Computed values

Q: What does r²SCAN+rVV10 give for the reaction O-H* + MoF6 → O-MoF5* + HF at a full inhibitor layer of butylphosphonic acid (bound by BuPO3H2 + OH* → PC4H10O3* + H2O; 5.4 per nm²), less one molecule per cell, on a-Al2O3 with a surface OH coverage of 7.2 per nm² (1.11 nm² surface unit cell) (remark: not checked against measurements; one patch of a glass that a learned potential made; the reference layer relaxed to a lower form; the slab has a lower form)?
A: The transition-state level, with the zero of energy at the separated reactants is -0.02 eV, the barrier height measured from the adsorbed state is 0.95 eV, the inhibitor-induced shift in transition-state energy (inhibited minus uninhibited surface, each at its best site) is 1.23 eV, the ΔE, separated reactants → adsorbed products is -0.90 eV and the ΔEr for non-interacting reactants going to non-interacting products is -0.49 eV.

Task: estimate the ωB97M-V/SMD//B3LYP-D4 result for the aqueous cleavage of the Ge-H bond of GeH3-H by HF2⁻ (3 further explicit waters, etchant at 1 mol/L, direct path with no adduct) (remark: this method missed its lab check; ωB97M-V's barriers for Ge and SiGe are far above those from measured etch rates).
Answer: gas-phase electronic energy component of the Gibbs free energy of activation at 25 °C 53.4 kJ mol⁻¹, contribution of implicit solvation to the free energy of activation at 25 °C 34.2 kJ mol⁻¹, vibrational zero-point term in the activation Gibbs energy at T = 25 °C 1.0 kJ mol⁻¹, thermal enthalpy term ΔH‡_therm of the Gibbs energy of activation at 25 °C 1.4 kJ mol⁻¹ and activation entropy term −TΔS‡ at 25 °C 38.3 kJ mol⁻¹

Task: estimate the PBEsol on rescaled r²SCAN geometries result for a freestanding 1.9 nm (110) film of cubic ruthenium monoaluminide [No. 221] (9 monolayers) (remark: functionals differ widely on its moments).
Answer: density of states at the Fermi level 0.882 states/(eV atom)

Q: What does DD-RSH-CAM give for carbon-site lithium (Li_C) in 4H-carborundum (at the 2a Wyckoff position with 4 Si nearest neighbours, average distance 1.89 Å) (remark: a charge may not be stable)?
A: The ZPL (e⁻ capture at q = +2) is 1.75 eV, the relaxation energy for electron capture in charge state +2 is 0.55 eV, the average phonon energy for electron capture in charge state +2 is 53 meV, the Huang–Rhys factor S (lower bound, electron capture, q = +2) is 10.5, the classical activation energy for non-radiative electron capture by a centre of charge +2 is 0.65 eV and the PL peak position for radiative electron capture by the +2 charge state is 1.20 eV.

Task: estimate the HISS result for interstitial O in amorphous InGaZnO4 (at a site where it rests at charge 0 as a peroxide ion, with O bonded to Ga at 1.99 Å, Zn at 2.06 Å, In at 2.30 Å, and O bonded to Zn at 1.99 Å, Zn at 2.20 Å) (remark: a learned potential made the glass; not checked against measurements, and a related check on crystals missed; one site in one model).
Answer: Ec − ε(−2/0) 1.75 eV and ε(−2/0) − Ev 1.52 eV

Q: What does ωB97X-D3(BJ) give for gaseous In(dmp)⁺ (doublet, cation of: (3-dimethylaminopropyl)indium)?
A: The central atom–ligand distance d(In–C) is 2.282 angstrom, the r(In-N) is 2.390 angstrom and the θ_C-In-N is 82 degrees.

Task: estimate the r²SCAN+rVV10 result for Cs (single atom) / free-standing pristine 1L 1T-TiS2 (at the top of the penetration barrier).
Answer: sheet deformation energy 5.62 eV

Task: estimate the transition-state theory on optB88-vdW//r²SCAN+rVV10 result for the reaction Si2Cl6 → Si(SiCl3)Cl2* + Cl* on bare Cu(111) (0.88 nm² cell, gas at 10 Pa) (remark: r2SCAN+rVV10 missed its lab check on sticking probabilities; a lower, reacted state exists; with estimated vibrations).
Answer: log10(r_net / s⁻¹) per site at 150 °C, competing reactions neglected -2.7, log10(r_net / s⁻¹) per site at 250 °C, competing reactions neglected -2.2, log10(r_net / s⁻¹) per site at 350 °C, competing reactions neglected -1.9 and log10(r_net / s⁻¹) per site at 450 °C, competing reactions neglected -2.5

Task: estimate the r²SCAN+rVV10 result for GaEt3 adsorbed on fluorinated monoclinic HfO2(001), with 7.6 bridging F per nm² (adsorbed without dissociation, 0.95/nm²) (remark: not checked against measurements; one of several forms of this termination; the surface is metastable, as it has a lower form).
Answer: adsorption energy, defined as E(adsorbate/surface) − E(surface) − E(free adsorbate) -1.45 eV

Task: estimate the PBEsol result for planar-constrained hexagonal h-AlN with 4.17% of the cations replaced by Li and 4.17% by V (zero pressure, one Al44Li2V2N48 SQS) (remark: not checked against measurements).
Answer: cell length a 3.303 angstrom and c 4.154 angstrom

Q: What does PBE0-D3(BJ) give for gaseous Co(acnac)2 (acnac: 4-methylamino-3-penten-2-onato) (remark: a ground state's spin is unsure)?
A: The Co-N bond length (central atom to ligand) is 1.962 angstrom, the Co-O bond length (central atom to ligand) is 1.926 angstrom, the q_IAO of the central Co is 1.29 e and the net atomic charge of the central cobalt atom by Bader partitioning is 1.32 e.

Q: What does HSE06 give for an interface-adjacent O vacancy in the Al2O3/4H-SiC(0001) heterostructure (depth 2.9 Å in a-Al2O3 from interface 1 with the Si face (0001) of 4H-SiC, site with 3 Al neighbours) (remark: one site in one model)?
A: The total spin magnetization in charge state +1 is 1 Bohr magnetons, the d(Al–Al), shortest across the vacancy in the +1 charge state is 3.04 angstrom and the maximum on-site spin moment from Hirshfeld partitioning, on Al, charge state +1 is 0.34 Bohr magnetons.

Task: estimate the r2SCAN result for Cl at the Cu(111)/B1-TaN(111) CSL interface (Ta termination) (solute replacing the most compressed Cu atom, one per 0.72 nm², 13:9 surface-cell coincidence, 13.9° rotation, strain on TaN -2.3% and -2.3%) (remark: not checked against measurements; an idealized interface, with no sites tried inside the TaN; the partner has distorted).
Answer: energy of the segregated solute minus that of the solute on a substitutional site in bulk Cu -0.48 eV

Task: estimate the r²SCAN with HSE06 band edges result for a substitutional gold impurity (Au_C) in cubic diamond (carbon) (remark: such peaks were too low in GaN).
Answer: PL peak position for radiative electron capture by the +1 charge state 3.31 eV

Q: What does scalar-relativistic r²SCAN give for the isolated neutral V–Mn diatomic system (lowest of the calculated electronic states)?
A: The HOMO energy at 0.5 Å is -3.96 eV, the HOMO energy at 0.6 Å is -4.05 eV, the HOMO energy at 0.7 Å is -4.28 eV, the HOMO energy at 0.8 Å is -4.11 eV, the HOMO energy at 0.9 Å is -4.00 eV and the HOMO energy at 1 Å is -3.95 eV.

Task: estimate the r2SCAN result for the carbon-bismuth pair (C_i–Bi_Si) in elemental silicon-I (charge +1, Cs symmetry, atom: the defect's C, with 3 Si as neighbours).
Answer: highest single-atom vibrational wavenumber with all other atoms frozen 904 cm-1, Einstein wavenumber along the intermediate principal axis (all other atoms fixed) 833 cm-1 and lowest vibrational wavenumber from the single-atom partial Hessian (all other atoms frozen) 182 cm-1

Task: estimate the PBEsol + Landauer transport result for N segregated to the Σ3 (112)[1-10] coherent twin STGB in body-centred cubic Mo (interstitial impurity, 2.74 impurity atoms per nm²) (remark: the same calculation in r2SCAN missed its lab check on pure metals' clean boundaries).
Answer: added area-specific resistance vs. the undoped boundary 0.12 fΩ m², Sharvin-corrected specific resistance 0.762 fΩ m², average electron reflection coefficient 48.6 % and Landauer conductance per unit cross-sectional area 0.6374 ×10¹⁵ S/m²

Task: estimate the ωB97M-V/C-PCM//B3LYP-D4 with no outer waters result for the aqueous equilibrium [ReO3F(H2O)2] + HF ⇌ [ReO2F2(OH)(H2O)] + H2O (remark: not checked against measurements, and ωB97M-V/SMD's mean absolute error on binding constants is 8.1 log units).
Answer: decimal logarithm of the equilibrium constant K at 25 °C -1.6

Task: estimate the CCSD(T)//ωB97X-D3(BJ) result for the gas-phase dissociation GeBrI → GeBr + I (remark: not checked against measurements).
Answer: BDE(0 K) 2.65 eV

Task: estimate the rev-vdW-DF2 result for one W atom on free-standing monolayer 1H-NbS2 with two S vacancies, one in each face and as close as they can be (where it lands) (remark: the same calculation in r2SCAN+rVV10 missed its lab check).
Answer: perpendicular distance from the mid-plane of the sheet 1.46 angstrom

Q: What does HSE06 ΔSCF on r²SCAN+rVV10 geometries give for an O atom (in CH2O; bonded to C, and to Si of the surface) of reacted HCHO (inserted into a surface Si-O bond) on amorphous SiO2 surface at a coverage of 4.1 OH per nm² (adsorption density 0.69 nm⁻²) (remark: its lab check passed, but had no case like this; one small patch, and a learned potential made the glass; the surface is metastable, as it has a lower form; other products may be lower)?
A: The O 1s core-level binding energy (CLBE, from the surface's pre-adsorption vacuum level, aligned to one measured peak) is 538.46 eV and the O 1s relative binding energy (substrate line set to zero) is 0.29 eV.

Task: estimate the scalar-relativistic r²SCAN result for the isolated neutral Nb–Ru diatomic system (lowest state found, φ defined by V(r) = (Z_1Z_2e²/4πε_0r)φ(r)) (remark: not checked against measurements).
Answer: screening function χ at an internuclear separation of 0.3 Å 0.124, screening function χ at an internuclear separation of 0.35 Å 0.0984, screening function χ at an internuclear separation of 0.4 Å 0.0794, screening function χ at an internuclear separation of 0.45 Å 0.0626, screening function χ at an internuclear separation of 0.5 Å 0.0503 and screening function χ at an internuclear separation of 0.6 Å 0.0341

Task: estimate the PBEsol result for wurtzite ZnO with Si on 2.08% of the cation sites and compensating vacancies on 2.08% of the cation sites (stress-free, one quasi-random Zn46SiO48 cell) (remark: not checked against measurements).
Answer: clamped static relative permittivity perpendicular to the c axis 10.17 and c-axis static dielectric constant, strain-clamped 11.12

Q: What does ωB97M-V//ωB97X-D3(BJ) give for the gas-phase dissociation TiCl3(OtBu)⁺ → TiCl2(OtBu) + Cl⁺ (remark: not checked against measurements; the ion is at best metastable)?
A: The dissociation energy D_0 is 6.79 eV.